First-principles data

Within DFT-PBEsol, Sc$_{4}$TaP$_{3}$N$_{2}$ in Imm2 is found to have a density of electronic states g(E) within roughly 0.4 eV on either side of the Fermi level of 0.255 states/eV per atom.
Within MS-PBEl, a substitutional Se impurity at the S site in LaYPS in R3m (sublattice concentration 1/7) is found to have a density of electronic states g(E) within roughly 0.4 eV on either side of the Fermi level of 0.347 states/eV per atom.
Within r²SCAN+D3(BJ), a substitutional Cl impurity at the S site in PdSeS in P3m1 (sublattice concentration 1/9) is found to have a density of electronic states g(E) within roughly 0.4 eV on either side of the Fermi level of 0.370 states/eV per atom.
Within DFT-PBEsol, Zr$_{5}$Ti$_{2}$N$_{7}$ in I4/mmm is found to have a density of electronic states g(E) within roughly 0.4 eV on either side of the Fermi level of 0.379 states/eV per atom.
Within optB86b-vdW, a neutral Ni-on-Al antisite (site 1 of 5) in NiAg4Al5 in Pm (40-atom cell) is found to have a density of electronic states g(E) within roughly 0.4 eV on either side of the Fermi level of 0.308 states/eV per atom.
Within DFT (LDA), a neutral vacancy on the Sc sublattice in Mg$_{2}$ScZn in F-43m (simulation box of 32 atoms) is found to have a density of electronic states g(E) within roughly 0.4 eV on either side of the Fermi level of 0.442 states/eV per atom.
Within WC, dizirconium silicide (Zr$_{2}$Si) in I4/mcm is found to have a density of electronic states g(E) within roughly 0.4 eV on either side of the Fermi level of 0.619 states/eV per atom.
Within HSE03, a neutral Pd interstitial in LaPd$_{6}$Bi in P4/mmm (simulation box of 32 atoms) is found to have a density of electronic states g(E) within roughly 0.4 eV on either side of the Fermi level of 0.318 states/eV per atom.